Task: estimate the PBEsol on HSE06 geometries result for the Li_{Ga}–Li_{i} complex in beta-gallium oxide (charge 0, spin 1/2, on the Ga site with 4 O at a mean 1.84 Å, about C1 symmetry, nucleus: Li with 3 O at 1.79 to 1.95 Å, 1 Li at 2.24 Å and 1 Ga at 2.49 Å, part of the defect, 3.14 Å from the atom with the most spin) (remark: a lower, rearranged state exists; the sign means little, as η is near 1).
Answer: quadrupole coupling constant χ(⁷Li) 0.32 MHz